{"formula": "hexagonal Ca3SbBO3", "sg": "P6_3/mmc", "case": "point defect La(Ca), site 2b at 0 0 0.25, in the growth that favours it most", "xc": "r2SCAN with HSE06 band edges", "remark": "further charges may be stable", "defect formation energy of the +1 charge state for EF at the valence band edge [eV]": -0.93}